DFT results

Within LAK on r2SCAN geometries, an O atom (bonded to 1 Ga and 2 Zn; 3.60 Å from the defect) at interstitial H (charge +1; as a hydroxyl; nearest metals Ga at 2.5 Å, Ga at 2.6 Å, Ga at 2.7 Å, In at 2.8 Å and Zn at 2.8 Å) in InGaZnO4 quenched into the amorphous state at 270 K ps⁻¹ (remark: such values missed their lab check; a learned potential made the glass) is found to have a ¹⁷O NMR quadrupolar coupling parameter C_Q of 3.62 MHz.
An O atom (bonded to 4 In at 2.18 to 2.31 Å) in non-crystalline In–Ga–Zn oxide with [In]:[Ga]:[Zn] = 4:2:3 (pristine, quenched model 3) was studied in LAK on r2SCAN geometries (remark: such values missed their lab check; a learned potential made the glass), where its ¹⁷O NMR quadrupolar coupling parameter C_Q equals -2.15 MHz.
Within r2SCAN, an O atom (bonded to 1 In, 1 Ga and 2 Zn; 3.35 Å from the defect) at an O vacancy (charge 0; the missing O was bonded to 3 In and 1 Zn; nearest metals In at 1.7 Å, In at 2.1 Å, Zn at 2.3 Å, In at 2.4 Å and Zn at 3.3 Å) in non-crystalline In–Ga–Zn oxide with [In]:[Ga]:[Zn] = 4:1:1 (remark: such values missed their lab check; a learned potential made the glass; it may ionize in a larger cell) is found to have a ¹⁷O NMR quadrupolar coupling parameter C_Q of 2.24 MHz and a quadrupole asymmetry parameter η of 0.81.
An O atom (bonded to 2 In and 1 Ga at 1.83 to 2.18 Å) in amorphous In-Ga-O with In:Ga = 2:1 (pristine, quenched model 1) was studied in LAK on r2SCAN geometries (remark: such values missed their lab check; a learned potential made the glass), where its ¹⁷O NMR quadrupolar coupling parameter C_Q equals 5.42 MHz.
Within HSE06 on r2SCAN geometries, an O atom (bonded to 2 In and 2 Zn; 3.69 Å from the defect) at an O vacancy (charge +2; the missing O was bonded to 2 In, 1 Ga and 1 Zn; nearest metals In at 2.1 Å, In at 2.3 Å, Ga at 2.4 Å, Zn at 2.9 Å and Ga at 3.3 Å) in non-crystalline In–Ga–Zn oxide with [In]:[Ga]:[Zn] = 3:1:2 (remark: such values missed their lab check; a learned potential made the glass; includes a lasting rearrangement of the glass) is found to have a ¹⁷O NMR quadrupolar coupling parameter C_Q of 2.41 MHz.
Within LAK on r2SCAN geometries, an O atom (bonded to 2 In, 1 Ga and 1 Zn; 2.81 Å from the defect) at interstitial H (charge -1; as H on metal; nearest metals Zn at 1.7 Å, In at 1.8 Å, In at 2.7 Å, Zn at 3.3 Å and In at 3.4 Å) in non-crystalline In–Ga–Zn oxide with [In]:[Ga]:[Zn] = 1:3:6 (remark: such values missed their lab check; a learned potential made the glass; usually not the lowest form at this charge) is found to have a ¹⁷O NMR quadrupolar coupling parameter C_Q of -1.97 MHz.